Simulation summary

HISS run on a Ge vacancy near the interface of SiO2 on Si0.75Ge0.25(110) strained to Si, 4.6 Å into the Si0.75Ge0.25 from interface 2, at a site bonded to 4 Si (remark: one site in one model; shallow levels aren't counted; the defect moves or rebonds away from this site) finished: stable charge with the Fermi level at the VBM of Si0.75Ge0.25 = 1 e, stable charge with the Fermi level at the CBM of Si0.75Ge0.25 = -2 e